Computed values

tetragonal Ni8Zr7Ti in I4/mmm, No. 139 by SevenNet-l3i5 (machine-learned potential) => formation energy -0.36 eV/atom
monoclinic In5AlAs4Sb2 in Pm, No. 6 by PET-OMAD-S (machine-learned potential) => formation energy -0.16 eV/atom
orthorhombic NbFeP in Pnma, No. 62 by mBEEF => formation energy -0.80 eV/atom
tetragonal CoPt8 in I4/mmm, No. 139 by r2SCAN (remark: doubtful: it includes the strain energy of another functional's geometry) => formation energy -0.08 eV/atom
Ag3Sn4 in C2/m by PBEsol => formation energy -0.02 eV/atom
monoclinic InSbSe in Pm, No. 6, freestanding sheet, 1-layer by PBEsol+D3 (remark: doubtful: it includes the strain energy of another functional's geometry) => formation energy -0.17 eV/atom
monoclinic As9SeS5 in Cm, No. 8 by MACE-MPA-0 (machine-learned potential) (remark: doubtful: it includes the strain energy of another functional's geometry) => formation energy -0.01 eV/atom
rhombohedral Cd4PdPtCu6 in R-3m, No. 166 by BEEF-vdW (remark: doubtful: it includes the strain energy of another functional's geometry) => formation energy -0.10 eV/atom
BaPb2 in Pnma by PET-MAD-S 1.6 (machine-learned potential) => formation energy -0.61 eV/atom
tetragonal SrCuPtGe2 in I-4m2, No. 119 by PET-OMAD-S (machine-learned potential) => formation energy -0.58 eV/atom
tetragonal In2PAs in P4/mmm, No. 123 by HSE06 (remark: doubtful: it includes the strain energy of another functional's geometry) => formation energy -0.04 eV/atom
orthorhombic TaPt in Pmma, No. 51 by SevenNet-0 (machine-learned potential) => formation energy -0.65 eV/atom
rhombohedral MgAl2O4 in R3m, No. 160 by PBEsol => formation energy -2.99 eV/atom; vs experiment: MgAl2O4 (spinel, Fd-3m): formation enthalpy = -552.8 kcal/mol (298 K)
monoclinic InAl4PAs4 in Cm, No. 8 by rMS-RPBEl (remark: doubtful: it includes the strain energy of another functional's geometry) => formation energy -0.48 eV/atom
monoclinic Mg4Au6InHg in P2/m, No. 10 by HSE06 => formation energy -0.44 eV/atom
monoclinic FePt2Ni6 in C2/m, No. 12 by AM05 (remark: doubtful: it includes the strain energy of another functional's geometry) => formation energy -0.05 eV/atom
orthorhombic HfZr5Si3 in Amm2, No. 38 by PBEsol => formation energy -0.78 eV/atom
hexagonal Sr3Pt in P6322, No. 182 by PBEsol => formation energy -0.50 eV/atom
monoclinic B4NP2As in Cm, No. 8 by TM (remark: doubtful: it includes the strain energy of another functional's geometry) => formation energy -0.14 eV/atom
monoclinic Ca2Pd2Au3 in C2/m, No. 12 by r2SCAN => formation energy -0.69 eV/atom
MgCu2GeSe4 in I-42m by PBEsol => formation energy -0.46 eV/atom
trigonal Y3IrAg2 in P-3m1, No. 164 by vdW-DF3-opt2 (remark: doubtful: it includes the strain energy of another functional's geometry) => formation energy -0.55 eV/atom
BaCF in C2/m by r2SCAN => formation energy -2.17 eV/atom
V2WSi6 in C222 by r2SCAN => formation energy -0.40 eV/atom